Simulation summary

| crystal | symmetry | case | theory | remark | result |
|---|---|---|---|---|---|
| AlN | - | He interstitial defect, in the lowest form on its migration path | GGA-PBEsol | not checked against measurements | V$_{rel}$ (q = 0) 3.1 Å³ |
| B2 RuAl | - | Au-for-Ru substitution | RPBE | not checked against measurements | relaxation volume ΔV$_{rel}$ 3.7 Å³; slope of the defect formation energy versus biaxial strain in the (001) plane (tensile positive) -47 meV/%; formation energy change per unit tensile strain under [100] uniaxial stress -16 meV/% |
| Pt2Al3 | P-3m1 | off-center Cl on Al's site, the 1a Al site | r²SCAN | - | Ω$_{rel}$ (supercell size: 180 sites) 8.1 Å³; shortest defect–Pt distance 2.57 Å; off-centre displacement of the Cl defect atom from its site 0.92 Å; Q$_{Bader}$(Cl), defect atom -0.58 e |
| 4H-SiC | P63mc | Co on Si's site, in its lowest form at each charge | r²SCAN | the spin is unsure; not checked against measurements | relaxation volume for q = -1, E$_F$ at the VBM 3.4 Å³; Ω$_{rel}$ for q = -1 with E$_F$ at the conduction-band minimum 3.1 Å³; linear strain dependence of the formation energy under in-plane biaxial tension on (001), defect charge -1, Fermi level pinned at the valence band edge -54 meV/%; strain sensitivity of the defect formation energy under [100] uniaxial tensile stress, signed minimum over orientations (q = -1, Fermi level at VBM) -28 meV/%; max. dE_f/dε over orientations (uniaxial stress ∥ [100], tensile ε > 0, q = -1, E$_F$ = E$_{VBM}$) -9 meV/% |
| polar orthorhombic HfO$_2$ | No. 29 | Hf monovacancy next to a Ti-for-Hf substitution, in the lowest form on its migration path | GGA-PBEsol | a rival form or path lies close; not checked against measurements | relaxation volume for q = -4, E$_F$ at the VBM 7.8 Å³; Ω$_{rel}$ for q = -4 with E$_F$ at the conduction-band minimum 0.4 Å³ |
| trigonal Ni$_2$Al$_3$ | No. 164 | antisite Ni on the Al sublattice, the 1a Al site | r²SCAN | - | Ω$_{rel}$ (supercell size: 180 sites) -2.9 Å³; shortest defect–Ni distance 2.43 Å; Q$_{Bader}$(Ni), defect atom -0.23 e |
| TiN | - | Mn-for-Ti substitution | RPBE | not checked against measurements | relaxation volume ΔV$_{rel}$ 0.7 Å³; on-site magnetic moment of the solute 3.6 Bohr magnetons; change in total magnetic moment due to the defect 3.9 Bohr magnetons; slope of the defect formation energy versus biaxial strain in the (001) plane (tensile positive) -18 meV/%; formation energy change per unit tensile strain under [100] uniaxial stress -7 meV/% |
| cubic CoSi | No. 198 | Cu-for-Co substitution | r²SCAN | - | Ω$_{rel}$ (supercell size: 216 sites) 2.6 Å³; shortest defect–Si distance 2.36 Å; Q$_{Bader}$(Cu), defect atom -0.14 e |
| MgO | - | C interstitial defect, in the lowest form on its migration path | GGA-PBEsol | not checked against measurements | V$_{rel}$ (q = 0) 17.9 Å³ |
| cubic OsAl | No. 221 | Cl interstitial defect | r²SCAN | - | Ω$_{rel}$ (supercell size: 216 sites) 21.3 Å³; shortest defect–Al distance 2.11 Å; Q$_{Bader}$(Cl), defect atom -1.08 e |
| diamond cubic Si | Fd-3m | In on Si's site next to a vacancy of Si, in its lowest form at each charge | DD-r²SCAN | the spin is unsure | relaxation volume for q = -1, E$_F$ at the VBM -11.5 Å³; Ω$_{rel}$ for q = -1 with E$_F$ at the conduction-band minimum -8.8 Å³; linear strain dependence of the formation energy under in-plane biaxial tension on (001), defect charge -1, Fermi level pinned at the valence band edge 90 meV/%; strain sensitivity of the defect formation energy under [110] uniaxial tensile stress, signed minimum over orientations (q = -1, Fermi level at VBM) -20 meV/%; max. dE_f/dε over orientations (uniaxial stress ∥ [110], tensile ε > 0, q = -1, E$_F$ = E$_{VBM}$) 105 meV/% |
| fluorite-type CoSi$_2$ | No. 225 | Fe-for-Co substitution | GGA-PBEsol | not checked against measurements | relaxation volume ΔV$_{rel}$ 0.6 Å³; slope of the defect formation energy versus biaxial strain in the (001) plane (tensile positive) -6 meV/%; formation energy change per unit tensile strain under [100] uniaxial stress -2 meV/% |
| orthorhombic Ni$_2$Si | No. 62 | Ge-for-Si substitution | r²SCAN | - | Ω$_{rel}$ (supercell size: 192 sites) 2.7 Å³; shortest defect–Ni distance 2.33 Å; Q$_{Bader}$(Ge), defect atom 0.17 e |
| hexagonal La$_2$O$_3$ | - | oxygen–lanthanum divacancy, in its lowest form at each charge | HSE | the pair may not be bound; not checked against measurements | relaxation volume for q = -3, E$_F$ at the VBM 18.2 Å³; Ω$_{rel}$ for q = -3 with E$_F$ at the conduction-band minimum 15.7 Å³; linear strain dependence of the formation energy under in-plane biaxial tension on (001), defect charge -3, Fermi level pinned at the valence band edge -217 meV/%; strain sensitivity of the defect formation energy under [100] uniaxial tensile stress, signed minimum over orientations (q = -3, Fermi level at VBM) -68 meV/%; max. dE_f/dε over orientations (uniaxial stress ∥ [100], tensile ε > 0, q = -3, E$_F$ = E$_{VBM}$) -17 meV/% |
| β-Si$_3$N$_4$ | - | P-for-Si substitution next to an O-for-N substitution, in its lowest form at each charge | DD-r²SCAN | not checked against measurements | relaxation volume for q = -2, E$_F$ at the VBM 5.2 Å³; Ω$_{rel}$ for q = -2 with E$_F$ at the conduction-band minimum 0.7 Å³; linear strain dependence of the formation energy under in-plane biaxial tension on (001), defect charge -2, Fermi level pinned at the valence band edge -92 meV/%; strain sensitivity of the defect formation energy under [100] uniaxial tensile stress, signed minimum over orientations (q = -2, Fermi level at VBM) -50 meV/%; max. dE_f/dε over orientations (uniaxial stress ∥ [100], tensile ε > 0, q = -2, E$_F$ = E$_{VBM}$) -1 meV/% |
| cubic Fe | No. 229 | one hydrogen atom captured by a single vacancy, ferromagnetic, H next to 5 Fe | RPBE | rough, from a coarse k-mesh | relaxation volume ΔV$_{rel}$ -0.5 Å³ |
| cubic TiC | No. 225 | boron trapped by the titanium vacancy, B next to 4 C, host C displaced off the lattice sites | r²SCAN | rough, from a coarse k-mesh | relaxation volume ΔV$_{rel}$ -1.1 Å³ |
| GaAs | - | O interstitial defect, in its lowest form at each charge | HSE | - | V$_{rel}$ (q = 0) 13.5 Å³; minimum dE_f/dε over defect orientations for biaxial tensile strain in the (001) plane, charge state 0 -75 meV/%; (dE_f/dε_∥)_max over orientations, (001) biaxial strain, tension positive, q = 0 -64 meV/%; strain derivative of the defect formation energy for uniaxial stress along [110] (tensile strain positive), charge state 0, minimum over defect orientations -73 meV/%; rate of change of the formation energy with uniaxial-stress tensile strain along [110], q = 0, highest value over orientations 2 meV/% |
| orthorhombic Ni$_5$Al$_3$ | No. 65 | Cl-for-Al substitution, the 4j Al site, with the a axis shorter than b | r²SCAN | - | Ω$_{rel}$ (supercell size: 192 sites) 5.9 Å³; shortest defect–Ni distance 2.26 Å; off-centre displacement of the Cl defect atom from its site 0.40 Å; Q$_{Bader}$(Cl), defect atom -0.62 e |
| α-Al$_2$O$_3$ | No. 167 | Al monovacancy next to a Si-for-Al substitution, in the lowest form on its migration path | r²SCAN | not checked against measurements | relaxation volume for q = -2, E$_F$ at the VBM 2.1 Å³; Ω$_{rel}$ for q = -2 with E$_F$ at the conduction-band minimum -13.8 Å³ |
| monoclinic InGaZnO$_4$ | No. 10 | F interstitial defect next to a Mg-for-Zn substitution, with its cations ordered, in its lowest form at each charge | r²SCAN | not checked against measurements | relaxation volume for q = -1, E$_F$ at the VBM 5.5 Å³; Ω$_{rel}$ for q = -1 with E$_F$ at the conduction-band minimum 2.3 Å³; linear strain dependence of the formation energy under in-plane biaxial tension on (001), defect charge -1, Fermi level pinned at the valence band edge -211 meV/%; formation energy strain slope, uniaxial tension ∥ [100], q = -1, E$_F$ − E$_{VBM}$ = 0 -50 meV/% |
| wurtzite GaN | P63mc | interstitial O, in its lowest form at each charge | DD-r²SCAN | the same atoms are lower as another defect; not checked against measurements | relaxation volume for q = +1, E$_F$ at the VBM 12.0 Å³; Ω$_{rel}$ for q = +1 with E$_F$ at the conduction-band minimum 18.1 Å³; linear strain dependence of the formation energy under in-plane biaxial tension on (001), defect charge +1, Fermi level pinned at the valence band edge -280 meV/%; strain sensitivity of the defect formation energy under [100] uniaxial tensile stress, signed minimum over orientations (q = +1, Fermi level at VBM) -119 meV/%; max. dE_f/dε over orientations (uniaxial stress ∥ [100], tensile ε > 0, q = +1, E$_F$ = E$_{VBM}$) -44 meV/% |
| quartz-type GeO$_2$ | - | P-for-Ge substitution, in its lowest form at each charge | HSE | not checked against measurements | relaxation volume for q = +1, E$_F$ at the VBM -12.6 Å³; Ω$_{rel}$ for q = +1 with E$_F$ at the conduction-band minimum -3.6 Å³; linear strain dependence of the formation energy under in-plane biaxial tension on (001), defect charge +1, Fermi level pinned at the valence band edge 45 meV/%; strain sensitivity of the defect formation energy under [100] uniaxial tensile stress, signed minimum over orientations (q = +1, Fermi level at VBM) 3 meV/%; max. dE_f/dε over orientations (uniaxial stress ∥ [100], tensile ε > 0, q = +1, E$_F$ = E$_{VBM}$) 24 meV/% |
| L12 Al$_3$Sc | No. 221 | Co-for-Sc substitution | RPBE | not checked against measurements | relaxation volume ΔV$_{rel}$ -6.3 Å³; on-site magnetic moment of the solute 0.0 Bohr magnetons; change in total magnetic moment due to the defect 0.0 Bohr magnetons; lowest (most negative or least positive) strain derivative of the formation energy among defect orientations, (001) biaxial tension 23 meV/%; upper bound over defect orientations of the formation energy change per unit tensile biaxial strain in the (001) plane 106 meV/%; rate of change of the formation energy with uniaxial-stress tensile strain along [100], lowest value over orientations -25 meV/% |
| C | Fd-3m | interstitial K, in the lowest form on its migration path | r²SCAN | this method missed its lab check | relaxation volume for q = +1, E$_F$ at the VBM 18.7 Å³; Ω$_{rel}$ for q = +1 with E$_F$ at the conduction-band minimum 19.5 Å³ |
| c-BN | - | N monovacancy next to a C-for-N substitution, in its lowest form at each charge | r²SCAN | not checked against measurements | relaxation volume for q = +2, E$_F$ at the VBM 6.1 Å³; Ω$_{rel}$ for q = +2 with E$_F$ at the conduction-band minimum 7.2 Å³; biaxial strain coefficient of the defect formation energy ((001) plane, tensile positive), lowest value over all orientations, charge state +2, Fermi energy at the valence-band edge -262 meV/%; max. slope of formation energy vs. (001) biaxial tensile strain across orientational variants of the defect, q = +2, E$_F$ = VBM -180 meV/%; strain sensitivity of the defect formation energy under [110] uniaxial tensile stress, signed minimum over orientations (q = +2, Fermi level at VBM) -141 meV/%; max. dE_f/dε over orientations (uniaxial stress ∥ [110], tensile ε > 0, q = +2, E$_F$ = E$_{VBM}$) -65 meV/% |
| rhombohedral LaAlO$_3$ | - | oxygen–aluminum divacancy, in its lowest form at each charge | r²SCAN | rough, as the host's stress is far from linear; not checked against measurements | relaxation volume for q = -2, E$_F$ at the VBM 4.6 Å³; Ω$_{rel}$ for q = -2 with E$_F$ at the conduction-band minimum 6.5 Å³ |
| HfZrO4 | Pc | Si on Hf's site, an ordered alloy, in its lowest form at each charge | r²SCAN | not checked against measurements | V$_{rel}$ (q = 0) 6.9 Å³; rate of change of formation energy with (001) in-plane biaxial tensile strain at charge 0 -137 meV/%; ∂E$_{form}$/∂ε for [100] uniaxial loading with free lateral relaxation, tensile strain positive, charge 0 -67 meV/% |
| tetragonal Ti$_2$N | No. 136 | $\mathrm{F_{i}}$ diffusion, at the highest saddle for diffusion in three dimensions, F next to 4 Ti and 3 N | r²SCAN | rough, from a coarse k-mesh | relaxation volume ΔV$_{rel}$ 10.1 Å³ |
| bixbyite In$_2$O$_3$ | - | Mg-for-In substitution, in its lowest form at each charge | DD-r²SCAN | not checked against measurements | relaxation volume for q = -1, E$_F$ at the VBM -3.7 Å³; Ω$_{rel}$ for q = -1 with E$_F$ at the conduction-band minimum -9.4 Å³; linear strain dependence of the formation energy under in-plane biaxial tension on (001), defect charge -1, Fermi level pinned at the valence band edge 43 meV/%; strain sensitivity of the defect formation energy under [110] uniaxial tensile stress, signed minimum over orientations (q = -1, Fermi level at VBM) 11 meV/%; max. dE_f/dε over orientations (uniaxial stress ∥ [110], tensile ε > 0, q = -1, E$_F$ = E$_{VBM}$) 18 meV/% |
| tetragonal Ta$_2$Si | No. 140 | Ta interstitial, in an open site, not as a dumbbell, lowest such form found | r²SCAN | - | Ω$_{rel}$ (supercell size: 96 sites) 26.3 Å³; net atomic charge of interstitial Ta from Bader analysis 0.12 e |
| cassiterite (SnO$_2$) | - | Sn monovacancy next to a F-for-O substitution, in its lowest form at each charge | r²SCAN | not checked against measurements | relaxation volume for q = -2, E$_F$ at the VBM 6.9 Å³; Ω$_{rel}$ for q = -2 with E$_F$ at the conduction-band minimum -10.3 Å³ |